First-principles data

With a learned potential, we obtain for amorphous Si20Se40Te40 a density (d) of 4.188 g/cm³, an atom density of 28.58 atoms/nm³ and a mean coordination number of 2.455.